DFT results

| Compound | Space group | System | Method | Remark | Result |
|---|---|---|---|---|---|
| Ti3AuH3 | Pm-3n, No. 223 | neutral gold vacancy, 28-atom supercell | HSE06 | - | electronic density of states near the Fermi level (within about 0.4 eV) 0.465 states/eV per atom |
| Ti7Co3 | P6_3mc, No. 186 | neutral interstitial hydrogen, 40-atom supercell | r2SCAN | - | electronic density of states near the Fermi level (within about 0.4 eV) 1.128 states/eV per atom |
| tetragonal Nb4N3 | - | - | optPBE-vdW | - | electronic density of states near the Fermi level (within about 0.4 eV) 0.410 states/eV per atom |
| YAu5 | F-43m, No. 216 | neutral yttrium vacancy, 24-atom supercell | HSE06 | - | electronic density of states near the Fermi level (within about 0.4 eV) 0.361 states/eV per atom |
| TaTi2Cr3P3 | Amm2, No. 38 | - | HSE06 | - | electronic density of states near the Fermi level (within about 0.4 eV) 0.196 states/eV per atom |
| Hf10PtSb5 | C2 | - | TM | - | electronic density of states near the Fermi level (within about 0.4 eV) 0.649 states/eV per atom |
| ZrV6Sn4 | C2/m, No. 12 | - | PBEsol | doubtful: it relaxed to a cell whose proportions differ from the given one's by over 8% | electronic density of states near the Fermi level (within about 0.4 eV) 0.679 states/eV per atom |
| diyttrium carbide electride | - | neutral carbon vacancy, 36-atom supercell | r2SCAN | - | electronic density of states near the Fermi level (within about 0.4 eV) 0.743 states/eV per atom |
| Al5BN3As3 | P3m1, No. 156 | neutral aluminum vacancy (site 5 of 5), 48-atom supercell | vdW-DF3-opt1 | - | electronic density of states near the Fermi level (within about 0.4 eV) 0.092 states/eV per atom |
| Mg2Pt2ZnIn | P-4m2, No. 115 | - | r2SCAN+D3(BJ)-ATM | doubtful | electronic density of states near the Fermi level (within about 0.4 eV) 0.385 states/eV per atom; mixing energy relative to MgPtIn and MgPtZn in the F-43m structure 25.86 meV/atom |
| ordered BaMg2In0.5Ga1.5 | P-4m2, No. 115 | thallium substitutional on indium, 1-in-4 replacement | HSE06 | - | electronic density of states near the Fermi level (within about 0.4 eV) 0.526 states/eV per atom |
| Ni2CuAl4 | C2/m, No. 12 | iron substitutional on nickel (site 2 of 2), Fe doping level: 25% | HSE06 | doubtful | electronic density of states near the Fermi level (within about 0.4 eV) 0.215 states/eV per atom |
| SrCuBi | R3m | Ni substituting for Cu (7-fold site), 1 in 8 | HSE06 | - | electronic density of states near the Fermi level (within about 0.4 eV) 0.134 states/eV per atom |
| Al2C | P6_3/mmc, No. 194 | neutral carbon vacancy, 54-atom supercell | SCAN+rVV10 | - | electronic density of states near the Fermi level (within about 0.4 eV) 0.152 states/eV per atom |
| VCrPd14 | P4/mmm, No. 123 | neutral palladium vacancy (site 3 of 5), 32-atom supercell | r2SCAN | - | electronic density of states near the Fermi level (within about 0.4 eV) 1.200 states/eV per atom; spin polarization P close to the Fermi level 31.64 %; highest spin magnetic moment among all atomic sites 3.420 Bohr magnetons |
| Ti5Ni4P4 | P-1, No. 2 | neutral titanium vacancy (11-fold site), 26-atom supercell | BEEF-vdW | - | electronic density of states near the Fermi level (within about 0.4 eV) 0.730 states/eV per atom |